Simulation summary

| Compound | Symmetry | Theory | Result |
|---|---|---|---|
| WMo$_{7}$Ta | Imm2 | EAM (force field) | G$_{H}$ 118.9 GPa; Hill Young's modulus E$_{H}$ 310.7 GPa; frequency of the highest optical mode at Γ in the computed cell 249.9 cm⁻¹; energy relative to the composition-weighted average of TaW$_{8}$ and TaMo$_{8}$ in their I4/mmm forms -1.461 meV atom⁻¹; ν$_{VRH}$ 0.306; v$_{L}$ (polycrystal) 5.948 km/s |
| In$_{3}$Al$_{2}$GaP$_{3}$Sb$_{3}$ | Pmm2 | PBEsol | G$_{H}$ 29.88 GPa; Hill Young's modulus E$_{H}$ 76.59 GPa; frequency of the highest optical mode at Γ in the computed cell 396.4 cm⁻¹; energy relative to the composition-weighted average of GaAl$_{5}$P$_{3}$Sb$_{3}$ and GaIn$_{5}$P$_{3}$Sb$_{3}$ in their Pmm2 forms 2.503 meV atom⁻¹; ν$_{VRH}$ 0.281; Vickers hardness predicted by an empirical model 4.512 GPa |
| Sn$_{2}$Ge$_{2}$S$_{6}$SeTe | Cm | PET-OMat-S (machine-learned potential) | G$_{H}$ 23.61 GPa; Hill Young's modulus E$_{H}$ 59.15 GPa; frequency of the highest optical mode at Γ in the computed cell 306.2 cm⁻¹; energy relative to the composition-weighted average of Sn$_{4}$S$_{6}$SeTe and Ge$_{4}$S$_{6}$SeTe in their R3m forms 9.090 meV atom⁻¹; ν$_{VRH}$ 0.253; v$_{L}$ (polycrystal) 3.960 km/s |
| YPSe$_{4}$ | P$\bar{1}$ | PET-MAD-S 1.6+D3(BJ) (machine-learned potential) | G$_{H}$ 11.51 GPa; Hill Young's modulus E$_{H}$ 29.39 GPa; ν$_{VRH}$ 0.276 |
| WMn2Si | Cmmm | PET-OMat-S (machine-learned potential) | G$_{H}$ 127.3 GPa; Hill Young's modulus E$_{H}$ 330.5 GPa; elastic constant C$_{11}$ 428.1 GPa; elastic constant C$_{12}$ 203.7 GPa; elastic constant C$_{13}$ 181.8 GPa; elastic constant C$_{33}$ 462.2 GPa |
| YInGa4N6 | Cm | PET-OMat-S (machine-learned potential) | G$_{H}$ 72.23 GPa; Hill Young's modulus E$_{H}$ 185.9 GPa; ν$_{VRH}$ 0.287 |
| Ru$_{2}$ZrSi$_{2}$ | I4/mmm | MACE-MPA-0 (machine-learned potential) | G$_{H}$ 76.31 GPa; Hill Young's modulus E$_{H}$ 202.6 GPa; elastic constant C$_{11}$ 286.4 GPa; elastic constant C$_{12}$ 141.2 GPa; elastic constant C$_{13}$ 145.3 GPa; elastic constant C$_{33}$ 333.4 GPa |
| TaHfVO$_{6}$ | P4$_{2}$nm | CHGNet 0.3.0 (machine-learned potential) | G$_{H}$ 60.13 GPa; Hill Young's modulus E$_{H}$ 163.6 GPa; elastic constant C$_{11}$ 226.5 GPa; elastic constant C$_{12}$ 172.1 GPa; elastic constant C$_{13}$ 158.8 GPa; elastic constant C$_{33}$ 350.0 GPa |
| Al$_{5}$Fe$_{3}$ | P4/mmm | PET-OMat-S (machine-learned potential) | G$_{H}$ 104.3 GPa; Hill Young's modulus E$_{H}$ 253.8 GPa; elastic constant C$_{11}$ 267.6 GPa; elastic constant C$_{12}$ 102.2 GPa; elastic constant C$_{13}$ 99.20 GPa; elastic constant C$_{33}$ 214.8 GPa |
| TaPd2Cu | I4/mmm | PET-OMAD-S (machine-learned potential) | G$_{H}$ 72.64 GPa; Hill Young's modulus E$_{H}$ 194.3 GPa; elastic constant C$_{11}$ 243.9 GPa; elastic constant C$_{12}$ 184.8 GPa; elastic constant C$_{13}$ 160.4 GPa; elastic constant C$_{33}$ 295.8 GPa |
| CoFe$_{6}$ | I4/mmm | MACE-MPA-0 (machine-learned potential) | G$_{H}$ 103.9 GPa; Hill Young's modulus E$_{H}$ 268.8 GPa; elastic constant C$_{11}$ 309.8 GPa; elastic constant C$_{12}$ 172.1 GPa; elastic constant C$_{13}$ 170.1 GPa; elastic constant C$_{33}$ 309.3 GPa |
| Zn$_{2}$Cd$_{3}$S$_{3}$Te$_{2}$ | Cm | PET-OMat-S (machine-learned potential) | G$_{H}$ 19.62 GPa; Hill Young's modulus E$_{H}$ 51.84 GPa; ν$_{VRH}$ 0.321; v$_{L}$ (polycrystal) 3.863 km/s; transverse acoustic velocity v$_{T}$ in polycrystalline form 1.982 km/s; Debye temperature (elastic) 219.7 K |
| Al$_{4}$Se$_{5}$S | Cm | PET-OMat-S+D3(BJ) (machine-learned potential) | G$_{H}$ 21.66 GPa; Hill Young's modulus E$_{H}$ 54.31 GPa; frequency of the highest optical mode at Γ in the computed cell 448.4 cm⁻¹; energy relative to the composition-weighted average of Al$_{2}$S$_{3}$ and Al$_{2}$Se$_{3}$ in their Cmc21 forms 8.959 meV atom⁻¹; ν$_{VRH}$ 0.254 |
| NiCoRu$_{2}$Ge$_{4}$ | Cm | PET-OMat-S (machine-learned potential) | G$_{H}$ 66.06 GPa; Hill Young's modulus E$_{H}$ 173.7 GPa; ν$_{VRH}$ 0.315; v$_{L}$ (polycrystal) 5.288 km/s; transverse acoustic velocity v$_{T}$ in polycrystalline form 2.748 km/s; Debye temperature (elastic) 375.6 K |
| ScZr4In5 | P4/mmm | PET-OMat-S (machine-learned potential) | G$_{H}$ 44.91 GPa; Hill Young's modulus E$_{H}$ 114.7 GPa; elastic constant C$_{11}$ 134.8 GPa; elastic constant C$_{12}$ 51.76 GPa; elastic constant C$_{13}$ 67.67 GPa; elastic constant C$_{33}$ 129.9 GPa |
| Cu$_{4}$Ni$_{3}$ | C2/m | MEAM (force field) | G$_{H}$ 60.34 GPa; Hill Young's modulus E$_{H}$ 159.7 GPa; ν$_{VRH}$ 0.324; v$_{L}$ (polycrystal) 5.144 km/s; transverse acoustic velocity v$_{T}$ in polycrystalline form 2.626 km/s; Debye temperature (elastic) 386.2 K |
| AlCuBaSi$_{2}$ | I$\bar{4}$m2 | PET-MAD-S 1.6 (machine-learned potential) | G$_{H}$ 45.33 GPa; Hill Young's modulus E$_{H}$ 112.1 GPa; elastic constant C$_{11}$ 124.7 GPa; elastic constant C$_{12}$ 40.85 GPa; elastic constant C$_{13}$ 51.90 GPa; elastic constant C$_{33}$ 101.0 GPa |
| Cu$_{5}$CoTi$_{6}$ | C2/m | EAM (force field) | G$_{H}$ 34.29 GPa; Hill Young's modulus E$_{H}$ 93.69 GPa; ν$_{VRH}$ 0.366; v$_{L}$ (polycrystal) 5.080 km/s; transverse acoustic velocity v$_{T}$ in polycrystalline form 2.335 km/s; Debye temperature (elastic) 320.4 K |
| LiAgHgBr4 | I-4 | PBEsol0 | G$_{H}$ 4.82 GPa; Hill Young's modulus E$_{H}$ 12.84 GPa; elastic constant C$_{11}$ 17.32 GPa; elastic constant C$_{12}$ 11.89 GPa; elastic constant C$_{13}$ 10.92 GPa; elastic constant C$_{33}$ 14.29 GPa |
| FeNi6 | I4/mmm | MACE-MPA-0 (machine-learned potential) | G$_{H}$ 92.18 GPa; Hill Young's modulus E$_{H}$ 240.4 GPa; elastic constant C$_{11}$ 351.6 GPa; elastic constant C$_{12}$ 88.91 GPa; elastic constant C$_{13}$ 168.1 GPa; elastic constant C$_{33}$ 285.0 GPa |
| CdHgSeTe | Cm | PET-OMAD-S (machine-learned potential) | G$_{H}$ 13.34 GPa; Hill Young's modulus E$_{H}$ 36.40 GPa; ν$_{VRH}$ 0.364 |
| PbSnFe$_{10}$ | C2/m | MACE-MPA-0 (machine-learned potential) | G$_{H}$ 63.65 GPa; Hill Young's modulus E$_{H}$ 167.9 GPa; frequency of the highest optical mode at Γ in the computed cell 263.8 cm⁻¹; energy relative to the composition-weighted average of Fe$_{5}$Sn and Fe$_{5}$Pb in their Cmmm forms 0.574 meV atom⁻¹; ν$_{VRH}$ 0.319; v$_{L}$ (polycrystal) 5.126 km/s |
| Al$_{3}$ZnBa | I$\bar{4}$m2 | MACE-MPA-0 (machine-learned potential) | G$_{H}$ 27.28 GPa; Hill Young's modulus E$_{H}$ 69.10 GPa; elastic constant C$_{11}$ 87.64 GPa; elastic constant C$_{12}$ 16.79 GPa; elastic constant C$_{13}$ 39.21 GPa; elastic constant C$_{33}$ 79.99 GPa |
| Al$_{2}$CuAu$_{6}$ | Fmmm | PET-OMat-S (machine-learned potential) | G$_{H}$ 21.86 GPa; Hill Young's modulus E$_{H}$ 61.87 GPa; ν$_{VRH}$ 0.415; v$_{L}$ (polycrystal) 3.227 km/s; transverse acoustic velocity v$_{T}$ in polycrystalline form 1.228 km/s; Debye temperature (elastic) 162.8 K |